Calculated properties

HSE predicts that Si-site Ge (Ge$_{Si}$) in trigonal Al$_3$IrHf$_3$Si$_2$ (#157) (1-in-6 replacement) has a mean density of states in a window of roughly ±0.4 eV centred on E$_F$ of 0.446 states/eV per atom.
r²SCAN gives Cl-site Br (Br$_{Cl}$) (3-fold site) in orthorhombic W$_2$K$_4$OCl$_{10}$ (#69) (1-in-20 replacement) a mean density of states in a window of roughly ±0.4 eV centred on E$_F$ of 0.620 states/eV per atom.
MS-B86bl gives tetragonal Al$_4$FeMn$_3$ (#123) a mean density of states in a window of roughly ±0.4 eV centred on E$_F$ of 0.624 states/eV per atom, a spin polarization ratio near the Fermi energy of -34.42 % and a highest spin moment of any atom of 2.154 μB.
r²SCAN gives a neutral vacant In site (Va$_{In}$) (site 1 of 4) in monoclinic Al$_2$In$_4$N$_5$As (#8) (36-site supercell) a mean density of states in a window of roughly ±0.4 eV centred on E$_F$ of 0.195 states/eV per atom.
GGA-PBEsol gives orthorhombic Sc$_8$Si$_4$CN (#65) a mean density of states in a window of roughly ±0.4 eV centred on E$_F$ of 0.534 states/eV per atom and a Sc$_4$Si$_2$N–Sc$_4$Si$_2$C mixing energy (I4/mmm endmembers as reference) of -1.181 meV per atom.
HSE gives neutral Pt on the Si site (Pt$_{Si}$) (5-fold site) in monoclinic Pt$_4$Sr$_2$Si$_3$ (#5) (36-site supercell) a mean density of states in a window of roughly ±0.4 eV centred on E$_F$ of 0.391 states/eV per atom.
r2SCAN+rVV10 gives Sc-site Hf (Hf$_{Sc}$) in tetragonal BiRuSc$_2$ (#123) (1-in-16 replacement) a mean density of states in a window of roughly ±0.4 eV centred on E$_F$ of 0.388 states/eV per atom.
r²SCAN predicts that CaCu8As4 (I4/m) has a mean density of states in a window of roughly ±0.4 eV centred on E$_F$ of 0.302 states/eV per atom.